Task: estimate the PBEsol result for copper at the cobalt position in CoNi3Al4 (#166) (on 1 of 4 sublattice sites).
Answer: density of states within about 0.4 eV of the Fermi energy 0.473 states/eV per atom

Task: estimate the PBEsol result for a (11-20) slab of CdZn4Se3Te2 (#160) (film 6.2 angstroms in thickness).
Answer: calculated electronic band gap 1.8 eV

Q: What does MS2 give for an atomically thin sheet of chromium sulfur bromide (CrSBr) (#59) (2L)?
A: The ionisation energy is 6.4 eV.

Task: estimate the PBE result for germanium at the silicon position in PtPdSi (#216) (on 1 of 8 sublattice sites).
Answer: substitution energy 0.8 eV